HfTiTe4 (No. 74), Sc-for-Hf substitution (Sc_Hf), on 1 of 4 sublattice sites by HSE06 -> energy of substitution -0.58 eV
HfFeCoGa (No. 216), Ge-for-Ga substitution (Ge_Ga), on 1 of 8 sublattice sites by PET-MAD-S 1.6 (machine-learned potential) -> energy of substitution 0.30 eV
GeSiC3 (No. 8), Sn-for-C substitution (Sn_C) (site 6 of 6), on 1 of 18 sublattice sites by PBEsol -> energy of substitution 0.65 eV
rutile SnO2 (P42/mnm), Te substituting for Sn, 1 in 8 by r2SCAN+rVV10 (remark: doubtful: it includes the strain energy of another functional's geometry) -> energy of substitution 3.63 eV
BaIn2S2Se2 (No. 66), As-for-S substitution (As_S), on 1 of 8 sublattice sites by r2SCAN+D3(BJ)-ATM -> energy of substitution 2.43 eV
MgSc6Ir5 (No. 12), Pt-for-Ir substitution (Pt_Ir) (site 1 of 3), on 1 of 10 sublattice sites by r2SCAN+rVV10 -> energy of substitution -0.38 eV
ScCu3Ga2 (P63/mmc), Hf substituting for Sc, 1 in 6 by r2SCAN+rVV10 (remark: doubtful: it includes the strain energy of another functional's geometry) -> energy of substitution 0.34 eV
GeSi5 (No. 187), Ga-for-Si substitution (Ga_Si) (site 2 of 5), on 1 of 40 sublattice sites by MACE-MPA-0 (machine-learned potential) -> energy of substitution 0.22 eV